DFT results

We ran r²SCAN+SOC on TiRh4Zn2Ge in P4/mmm and found that its DOS near EF (about ±0.4 eV) is 0.319 states/eV per atom.
When Mg2YGa4 in C2/c is calculated with DFT-LDA, the DOS near EF (about ±0.4 eV) is 0.409 states/eV per atom.
We ran r²SCAN on Sc4Nb6Ge5As in Amm2 (large pair separation) and found that its DOS near EF (about ±0.4 eV) is 0.499 states/eV per atom and its defect pairing energy (negative when pairing is favourable) is 0.000 eV.
When B11 TiAu is calculated with GAM, the DOS near EF (about ±0.4 eV) is 0.592 states/eV per atom.
When the point defect Br_C in MAX-phase V2GaC (1 of 8 replaced) is calculated with HSE, the DOS near EF (about ±0.4 eV) is 0.402 states/eV per atom.
When the point defect Al_Ga in SrGaSi in P-6m2 (1 of 8 replaced) is calculated with HISS, the DOS near EF (about ±0.4 eV) is 0.292 states/eV per atom.
When the point defect Ni_Mn in Heusler MnPd2In (1 of 8 replaced) is calculated with GGA-PBEsol, the DOS near EF (about ±0.4 eV) is 0.511 states/eV per atom, the electron spin polarization in an energy window around EF is -27.13 %, the total spin magnetic moment of the cell is 30.27 μB and the maximum site-projected spin moment is 3.991 μB.
We ran WC on the neutral point defect Vac_Ti in TiV2 in Fd-3m (cell size N_atoms = 24) and found that its DOS near EF (about ±0.4 eV) is 1.522 states/eV per atom.
We ran rMS-RPBEl on the point defect Fe_Ru in Ru2AlSi in P4/mmm (1 of 16 replaced) and found that its DOS near EF (about ±0.4 eV) is 0.449 states/eV per atom.
When Pd substituting for Pt in SrPtZn in Pnma (1 in 8) is calculated with HSEsol, the DOS near EF (about ±0.4 eV) is 0.280 states/eV per atom.
We ran r²SCAN on the neutral point defect Ga_Y in YGa5Al in P4/mmm (cell size N_atoms = 28) and found that its DOS near EF (about ±0.4 eV) is 0.365 states/eV per atom.
When orthorhombic Cu2GeSe3 in Imm2 is calculated with HSE12s, the DOS near EF (about ±0.4 eV) is 0.047 states/eV per atom.
We ran GGA-PBEsol on the point defect In_Al in Sc2AlN in P6_3/mmc (1 of 8 replaced) and found that its DOS near EF (about ±0.4 eV) is 0.581 states/eV per atom.
When the point defect S_P in BaV2P2 in I4/mmm (1 of 10 replaced) is calculated with GGA-PBEsol, the DOS near EF (about ±0.4 eV) is 0.634 states/eV per atom.
When the neutral point defect N_i in Ta6NbN7 in Amm2 (cell size N_atoms = 28) is calculated with r²SCAN+SOC, the DOS near EF (about ±0.4 eV) is 0.151 states/eV per atom.
When Mg substituting for Ti (6-fold site) in TiO in P-62m (1 in 18) is calculated with GFN1-xTB (tight binding), the DOS near EF (about ±0.4 eV) is 1.148 states/eV per atom.
We ran mBEEF on the point defect Ge_In in HfPdIn2 in P4/mmm (1 of 16 replaced) and found that its DOS near EF (about ±0.4 eV) is 0.388 states/eV per atom.
When MgLa2CBi in P4/mmm is calculated with r²SCAN, the DOS near EF (about ±0.4 eV) is 0.426 states/eV per atom.
We ran r²SCAN on a neutral Ti vacancy (site 1 of 2) in ZrTi3Pd12 in P4/mmm (32-atom cell) and found that its DOS near EF (about ±0.4 eV) is 0.398 states/eV per atom.
We ran MS0 on the neutral point defect In_Hf in HfRu2In in P4/mmm (cell size N_atoms = 32) and found that its DOS near EF (about ±0.4 eV) is 0.616 states/eV per atom.
We ran MS0 on the point defect Al_Si in 1T-SiTe2 (4.17% Al doping) and found that its DOS near EF (about ±0.4 eV) is 0.423 states/eV per atom.
We ran r²SCAN on the point defect Nb_Pt in face-centered cubic Pt (6.25% Nb doping) and found that its DOS near EF (about ±0.4 eV) is 1.126 states/eV per atom.
When Bi4As3 in R-3m is calculated with GAM, the DOS near EF (about ±0.4 eV) is 0.533 states/eV per atom.
When Al substituting for In in SrLa2InN in P2/m (1 in 6) is calculated with GGA-PBEsol, the DOS near EF (about ±0.4 eV) is 0.635 states/eV per atom.
We ran r²SCAN+SOC on the neutral point defect W_Ti (12-fold site) in Ti4WIn3 in P4/mmm (cell size N_atoms = 32) and found that its DOS near EF (about ±0.4 eV) is 0.715 states/eV per atom.
When Ag2ZnIn in I4/mmm is calculated with r²SCAN+D4+SOC, the DOS near EF (about ±0.4 eV) is 0.275 states/eV per atom.
When a neutral Pt-on-Ni antisite in Y3Pt2Ni in P21/m (24-atom cell) is calculated with vdW-DF3-opt2, the DOS near EF (about ±0.4 eV) is 0.639 states/eV per atom.
We ran GGA-PBEsol on ScGe in P2_1/m and found that its DOS near EF (about ±0.4 eV) is 0.512 states/eV per atom.
When the neutral point defect V_Sn (site 2 of 4) in Sn4Ge11Si in P3m1 (cell size N_atoms = 48) is calculated with GGA-PBEsol, the DOS near EF (about ±0.4 eV) is 0.165 states/eV per atom.
We ran HSE on Co2Pt2Ni5 in C2/m (remark: doubtful: it relaxed to a cell whose proportions differ from the given one's by over 8%) and found that its DOS near EF (about ±0.4 eV) is 0.261 states/eV per atom, its electron spin polarization in an energy window around EF is -17.43 % and its maximum site-projected spin moment is 2.327 μB.
When SrPtCuZn in R3m is calculated with r²SCAN (remark: doubtful), the DOS near EF (about ±0.4 eV) is 0.342 states/eV per atom.
When the neutral point defect N_i in Sc5BiTe4 in Immm (cell size N_atoms = 30) is calculated with r²SCAN, the DOS near EF (about ±0.4 eV) is 0.609 states/eV per atom.